We ran HSE on SnV$_{5}$(PO$_{4}$)$_{6}$ (P1) and found that its largest unsigned sphere-projected magnetic moment among vanadium sites is 2.23 μ_B.
When MnCo (Cmmm) is calculated with r²SCAN, the net magnetic moment μ is 0.00 μB per atom.
When Eu$_{3}$Rh$_{4}$Al$_{12}$ (P6$_{3}$/mmc) is calculated with r²SCAN, the interband ε$_{2}$ averaged over 800–2500 nm is 31.
We ran r2SCAN+rVV10 on Tl$_{3}$CrNp$_{3}$Se$_{8}$ (R$\bar{3}$m) and found that its cell volume per atom is 29.9 Å^3/atom.
When K$_{2}$Y$_{2}$TiS$_{6}$ (C2/m) is calculated with r2SCAN+rVV10 shifted to the HSE06 gap, the calculated absorption onset relative to the band gap is 0.30 eV, the direct absorption onset at α = 10 μm⁻¹ is 2.64 eV, the direct contribution to the absorption coefficient at 589 nm is 0.00 per μm and the ideal solar conversion efficiency of a 0.5 micron thick PV cell without phonon-assisted absorption is 10.9 %.
When C10H12ClN3O3S (Cc) is calculated with HSE, the calculated E$_{gap}$ is 4.88 eV.
When TlZnRhF$_{6}$ (Imma) is calculated with r²SCAN, the m*$_{h}$,b is 1.9 m_e.
We ran r²SCAN on HfV$_{2}$B$_{4}$ (Immm) and found that its free-carrier plasma frequency is 3.21 eV, its Fermi-surface rms average of v$_{F}$ is 4.55 ×10⁵ m/s, its product of electrical resistivity ρ and carrier mean free path λ is 23.4 ×10⁻¹⁶ Ω m², its minimum unscreened plasma frequency is 2.98 eV, its largest principal value of ω$_{p}$ is 3.49 eV and its ρλ product along the best axis is 19.3 ×10⁻¹⁶ Ω m².
When FePd3Pt4 (I4/mmm) is calculated with r²SCAN, the cell volume per atom is 14.8 Å^3/atom.
When LaBi$_{3}$ (Pm$\bar{3}$m) is calculated with r2SCAN+rVV10, the N(E$_{F}$) is 0.54 per eV per atom.
We ran r²SCAN on BaMg$_{2}$Au$_{2}$Sn$_{2}$ (R$\bar{3}$m) (remark: metallic, and in good metals electrons carry most of the heat) and found that its ratio of bulk modulus to shear modulus is 2.12, its compressional wave velocity is 3.38 km s⁻¹, its transverse wave speed c$_{T}$ is 1.82 km s⁻¹, its average sound speed v$_{avg}$ is 2.03 km s⁻¹, its Debye temperature is 206 K and its κ$_{L}$,min is 0.46 W m⁻¹ K⁻¹.
We ran r2SCAN+rVV10 on In$_{3}$Sb$_{2}$ (P$\bar{3}$m1) and found that its ΔH$_{f}$ is -0.03 eV atom⁻¹.
When TiMn6Si6 (P6/mmm) is calculated with r²SCAN, the maximum integrated spin magnetization within an atomic sphere is 2.19 μ_B.
When double perovskite Sr$_{2}$InTaO$_{6}$ is calculated with r²SCAN, the size of the In NMR quadrupolar coupling C$_{Q}$ is 16.9 MHz, the highest zero-field quadrupole resonance frequency of the In nuclei is 2.79 MHz, the EFG tensor eigenvalue V$_{zz}$ for Ta is 2.09 ×10²¹ V/m², the Ta quadrupolar asymmetry parameter η$_{Q}$ is 0.56, the size of the Ta NMR quadrupolar coupling C$_{Q}$ is 160 MHz and the highest zero-field quadrupole resonance frequency of the Ta nuclei is 33.1 MHz.
When Rb2PaBr2Cl4 (I4/mmm) is calculated with r2SCAN+rVV10, the valence-band separation E$_{v1}$ − E$_{v2}$ within the VBM spin channel is 2.77 eV and the absolute energy difference between the majority- and minority-spin VBMs is 2.80 eV.
We ran r²SCAN on CaMgPb (Pnma) and found that its K$_{0}$ is 41 GPa.